- decomposition of surface-bound CH3NCH2 to CH3NCH* and H* on Ru/Si-terminated CsCl-type RuSi (110): harmonic transition-state theory on optB88-vdW//rev-vdW-DF2 (remark: the same calculation in rev-vdW-DF2 missed its lab check on barriers) log10 k_fwd (s⁻¹) at 200 °C 7.8, log10 k_fwd (s⁻¹) at 300 °C 8.9, log10 k_fwd (s⁻¹) at 400 °C 9.6, log10 kb (s⁻¹ per site, unit coverages) at 300 °C 7.6, log10 of the reaction probability per incident gas molecule at 300 °C 0.0
- the reaction AlF3* → AlF2* + F* on Al/Rh-terminated RhAl(110): harmonic transition-state theory on optB88-vdW//rev-vdW-DF2 (remark: the same calculation in rev-vdW-DF2 missed its lab check on barriers) log10 k_fwd (s⁻¹) at 200 °C 6.3, log10 k_fwd (s⁻¹) at 300 °C 7.6, log10 k_fwd (s⁻¹) at 400 °C 8.5, log10 kb (s⁻¹ per site, unit coverages) at 300 °C 11.4, log10 of the reaction probability per incident gas molecule at 300 °C 0.0
- the reaction C2* → 2 C* on Co(0001): harmonic transition-state theory on rev-vdW-DF2 (remark: this method missed its lab check on barriers) log10 k_fwd (s⁻¹) at 200 °C -2.0, log10 k_fwd (s⁻¹) at 300 °C 0.7, log10 k_fwd (s⁻¹) at 400 °C 2.5, log10 kb (s⁻¹ per site, unit coverages) at 300 °C 3.2
- CH2CCH* → CH2* + CHC* on Si-terminated RhSi(011) (MnP-type, b < a < c): harmonic transition-state theory on rev-vdW-DF2 (remark: this method missed its lab check on barriers) log10 k_fwd (s⁻¹) at 200 °C -2.6, log10 k_fwd (s⁻¹) at 300 °C 0.2, log10 k_fwd (s⁻¹) at 400 °C 2.2, log10 kb (s⁻¹ per site, unit coverages) at 300 °C 5.6
- RuH2(PF3)3* dissociation to RuH(PF3)3* + H* at the (0001) surface of ruthenium: harmonic transition-state theory on r²SCAN+rVV10//rev-vdW-DF2 (remark: the same calculation in rev-vdW-DF2 missed its lab check on barriers) log10 k_fwd (s⁻¹) at 200 °C 11.5, log10 k_fwd (s⁻¹) at 300 °C 11.8, log10 k_fwd (s⁻¹) at 400 °C 12.0, log10 kb (s⁻¹ per site, unit coverages) at 300 °C 9.9
- elementary step SiBr3CH3* + * → SiBr2CH3* + Br* on C54-TiSi2(111) with Si termination: harmonic transition-state theory on optB88-vdW//rev-vdW-DF2 (remark: the same calculation in rev-vdW-DF2 missed its lab check on barriers) log10 k_fwd (s⁻¹) at 200 °C 7.0, log10 k_fwd (s⁻¹) at 300 °C 8.0, log10 k_fwd (s⁻¹) at 400 °C 8.7, log10 kb (s⁻¹ per site, unit coverages) at 300 °C 1.9, log10 of the reaction probability per incident gas molecule at 300 °C -4.1
- the reaction Mo((CH3)3CN)2(N(CH3)2)2* → Mo((CH3)3CN)2(CH3NCH2)(N(CH3)2)* + H* on Mo(110) precovered with 1.7 N(CH3)2 per nm², 1.75 nm² cell: harmonic transition-state theory on r²SCAN+rVV10//rev-vdW-DF2 (remark: the same calculation in rev-vdW-DF2 missed its lab check on clean surfaces' barriers; may be too fast, as any rise to the separated fragments isn't counted) log10 k_fwd (s⁻¹) at 200 °C 9.3, log10 k_fwd (s⁻¹) at 300 °C 9.9, log10 k_fwd (s⁻¹) at 400 °C 10.3, log₁₀ of the reaction probability per gas-surface collision at 300 °C, without blocking by the layer 0.0
- Ta(NH2)I2* + H* → Ta(NH2)I* + HI* on the N-terminated ε-TaN(10-11) surface: harmonic transition-state theory on optB88-vdW//rev-vdW-DF2 (remark: the same calculation in rev-vdW-DF2 missed its lab check on barriers; a much lower path may exist; no saddle, and the path may rise further) log10(kf/s⁻¹) at 200 °C, per site at unit coverages -18.1, log10(kf/s⁻¹) at 300 °C, per site at unit coverages -12.6, log10(kf/s⁻¹) at 400 °C, per site at unit coverages -8.8, log10 kb (s⁻¹ per site, unit coverages) at 300 °C 4.8
- decomposition of chemisorbed or physisorbed CH3CCH to surface-bound CH3CC and H on Al/Ni-terminated NiAl(110): harmonic transition-state theory on rev-vdW-DF2 (remark: this method missed its lab check on barriers) log10 k_fwd (s⁻¹) at 200 °C 1.0, log10 k_fwd (s⁻¹) at 300 °C 3.3, log10 k_fwd (s⁻¹) at 400 °C 4.9, log10 kb (s⁻¹ per site, unit coverages) at 300 °C 5.4, log10 of the reaction probability per incident gas molecule at 300 °C 0.0
- SiClF* → SiF* + Cl* on the Si-terminated Mo5Si3(110) surface: harmonic transition-state theory on RPBE//rev-vdW-DF2 log10 k_fwd (s⁻¹) at 200 °C 2.2, log10 k_fwd (s⁻¹) at 300 °C 4.0, log10 k_fwd (s⁻¹) at 400 °C 5.3, log10 kb (s⁻¹ per site, unit coverages) at 300 °C 3.4
- surface reaction SiBrCl(a) → SiCl(a) + Br(a) on the Si termination of HfSi(210) (unit cell axes b < c < a): harmonic transition-state theory on optB88-vdW//rev-vdW-DF2 (remark: the same calculation in rev-vdW-DF2 missed its lab check on barriers) log10 k_fwd (s⁻¹) at 200 °C 12.1, log10 k_fwd (s⁻¹) at 300 °C 12.2, log10 k_fwd (s⁻¹) at 400 °C 12.3, log10 kb (s⁻¹ per site, unit coverages) at 300 °C 9.7
- the reaction Mo(NH3)F* → Mo(NH2)(HF)* on Mo/N-terminated β-Mo2N(001): harmonic transition-state theory on rev-vdW-DF2 (remark: this method missed its lab check on barriers; probably too high; no saddle, and the path may rise further) log10 k_fwd (s⁻¹) at 200 °C -3.8, log10 k_fwd (s⁻¹) at 300 °C -0.5, log10 k_fwd (s⁻¹) at 400 °C 1.7, log10 of the reverse rate constant in s⁻¹ at 300 °C 7.6
- dissociation of adsorbed CH3C(CH2)(CH3)N into CH3C(CH2)CH3* and N* on Si-terminated t-MoSi2(112) (tetragonal): harmonic transition-state theory on rev-vdW-DF2 (remark: this method missed its lab check on barriers; the surface itself rearranges) log10 k_fwd (s⁻¹) at 200 °C 5.9, log10 k_fwd (s⁻¹) at 300 °C 7.4, log10 k_fwd (s⁻¹) at 400 °C 8.4, log10 kb (s⁻¹ per site, unit coverages) at 300 °C 8.1
- the reaction SiH2N(C(CH3)(NCH(CH3)2))(CH(CH3)2)* → iPr-amd* + SiH2* on Si-terminated CoSi2(111), iPr-amd: N,N'-diisopropylacetamidinate: harmonic transition-state theory on RPBE//rev-vdW-DF2 log10 k_fwd (s⁻¹) at 200 °C 1.9, log10 k_fwd (s⁻¹) at 300 °C 3.9, log10 k_fwd (s⁻¹) at 400 °C 5.2, log10 kb (s⁻¹ per site, unit coverages) at 300 °C 6.7
- SiFI2* → SiFI* + I* on the Si-terminated Mo3Si(110) surface: harmonic transition-state theory on RPBE//rev-vdW-DF2 log10 k_fwd (s⁻¹) at 200 °C 10.1, log10 k_fwd (s⁻¹) at 300 °C 10.6, log10 k_fwd (s⁻¹) at 400 °C 10.9, log10 kb (s⁻¹ per site, unit coverages) at 300 °C 11.2
- Rh(211): Rh(CH3C(O)CHC(CH2)O)(C2H4)2* -> Rh(C2H4)2* + CH3C(O)CHC(CH2)O*: harmonic transition-state theory on RPBE//rev-vdW-DF2 log10 k_fwd (s⁻¹) at 200 °C 6.0, log10 k_fwd (s⁻¹) at 300 °C 7.3, log10 k_fwd (s⁻¹) at 400 °C 8.3